Calculated properties

At the DFT (r2SCAN) level, palladium replacing cobalt in hexagonal Fe₂Co [P-6m2] (1 in 18) shows a density of states within about 0.4 eV of the Fermi level of 0.944 states/eV per atom, a spin polarisation near the Fermi level of -70.67 %, a net spin moment of the cell of 129 μB and a largest spin moment on one atom of 2.858 μB.
At the optB88-vdW level, a neutral silicon vacancy (site 7 of 8) in monoclinic GeSi₄C₂ [Cm] (42-atom cell) shows a density of states within about 0.4 eV of the Fermi level of 0.166 states/eV per atom.
According to r2SCAN+D3(BJ), triclinic Al₂SnI₄Br₂ [P1] (remark: doubtful) has an electron effective mass of 1.38 m_e.
According to hybrid DFT (HSE06), magnesium replacing copper in stannite Cu₂ZnGeTe₄ (1 in 8) has a calculated widest gap near the Fermi level of 0.298 eV and a calculated gap between filled and empty levels of 0.000 eV.
According to HISS, Zr2Ag3PdSn2 [Pn-3m] has a density of states within about 0.4 eV of the Fermi level of 0.337 states/eV per atom.
At the DFT (r2SCAN) level, a neutral phosphorus vacancy (site 1 of 2) in triclinic In₇P₂Sb₅ [P1] (28-atom cell) shows a mean outward shift of the defect site's first shell of neighbours of -0.298 Å and a largest shift of a host atom of 0.643 Å.
At the DFT (r2SCAN) level, the (001) surface of CoPtSi2 [P21] (9.4 Å film) shows a mean distance to the nearest neighbour of 2.330 Å, a distance between the film's outermost nuclei of 8.509 Å and a shortest distance between two atoms of 2.267 Å.
At the DFT (r2SCAN) level, Ni substituting for Ag in Ti3AgCu4 [Pmm2] (1 in 4) shows a density of states within about 0.4 eV of the Fermi level of 0.768 states/eV per atom.